First-principles data

Cd$_4$ZnS$_5$ (R3m) by Stillinger-Weber (force field) → shear modulus (Hill average) 40.95 GPa, Young's modulus (Hill average) 102.5 GPa, elastic constant C11 127.9 GPa, elastic constant C12 40.39 GPa, elastic constant C13 37.62 GPa, elastic constant C33 130.3 GPa
NiAg5 (Cmmm) by PET-OMat-S (machine-learned potential) → shear modulus (Hill average) 27.07 GPa, Young's modulus (Hill average) 74.51 GPa, Poisson's ratio (Hill average) 0.376, longitudinal speed of sound in a polycrystal 3.695 km/s, transverse speed of sound in a polycrystal 1.647 km/s, elastic Debye temperature 216.9 K
Mn$_3$GeN$_2$ (P6$_3$/mmc) by MACE-MPA-0 (machine-learned potential) → shear modulus (Hill average) 49.05 GPa, Young's modulus (Hill average) 120.8 GPa, elastic constant C11 156.2 GPa, elastic constant C12 32.92 GPa, elastic constant C13 32.84 GPa, elastic constant C33 163.9 GPa
CuMoO4-III (P-1) by DFT-PBEsol (remark: not the ground state) → shear modulus (Hill average) 47.66 GPa, Young's modulus (Hill average) 122.7 GPa, Poisson's ratio (Hill average) 0.287, longitudinal speed of sound in a polycrystal 5.323 km/s, transverse speed of sound in a polycrystal 2.910 km/s, elastic Debye temperature 434.5 K